DFT results

According to PET-OMat-S (machine-learned potential), SnCu2Te3 (No. 44) (under an applied pressure of 6 GPa) (remark: without LO-TO splitting) has a highest zone-center phonon frequency of 217 cm⁻¹.
According to r2SCAN+rVV10, Pb2CdI6 (No. 12) (remark: without LO-TO splitting) has a highest zone-center phonon frequency of 122 cm⁻¹.
At the r2SCAN level, Al3InB2P6 (No. 156) (remark: without LO-TO splitting) shows a highest zone-center phonon frequency of 713 cm⁻¹.
At the PET-OMat-S (machine-learned potential) level, Mo4W3Ta (No. 47) (remark: without LO-TO splitting) shows a highest zone-center phonon frequency of 256 cm⁻¹.
At the r2SCAN level, Ba4SeTe3 (Cmmm) (-1.6% biaxial strain in the (001) plane) (remark: without LO-TO splitting) shows a highest zone-center phonon frequency of 124 cm⁻¹.
According to PBEsol, PtNb (No. 38) (under uniaxial strain of -0.5% in the [001] direction) (remark: without LO-TO splitting) has a highest zone-center phonon frequency of 225 cm⁻¹.
At the LDA level, RbTlIn2Cl4 (P2/m) (remark: without LO-TO splitting) shows a highest zone-center phonon frequency of 161 cm⁻¹.
According to r2SCAN, Sr2Mg2PdPtSi4 (C222) (+0.75% biaxial strain in the (100) plane) (remark: without LO-TO splitting) has a highest zone-center phonon frequency of 382 cm⁻¹.
At the PBEsol level, SnCuHf (No. 187) (remark: without LO-TO splitting) shows a highest zone-center phonon frequency of 222 cm⁻¹.
At the r2SCAN level, V2LuLaO8 (No. 119) (in the unit cell of LuInV2O8) (remark: without LO-TO splitting) shows a highest zone-center phonon frequency of 1010 cm⁻¹.
According to vdW-DF3-opt1, ZrZnK2S4 (No. 10) (remark: without LO-TO splitting) has a highest zone-center phonon frequency of 327 cm⁻¹.
At the r2SCAN level, Mg3CdTeSSe2 (No. 38) (remark: without LO-TO splitting) shows a highest zone-center phonon frequency of 318 cm⁻¹.
At the PET-OMat-S (machine-learned potential) level, CuRu2Hf3 (No. 123) (remark: without LO-TO splitting) shows a highest zone-center phonon frequency of 196 cm⁻¹.
At the r2SCAN level, PbGe8Si3 (P3m1) (remark: without LO-TO splitting) shows a highest zone-center phonon frequency of 390 cm⁻¹.
According to PBEsol, CuZnPt2Ba4Sb4 (No. 44) (under uniaxial strain of -1% in the [001] direction) (remark: without LO-TO splitting) has a highest zone-center phonon frequency of 190 cm⁻¹.
At the r2SCAN level, Ga6PAs3Sb2 (No. 115) (remark: without LO-TO splitting) shows a highest zone-center phonon frequency of 340 cm⁻¹.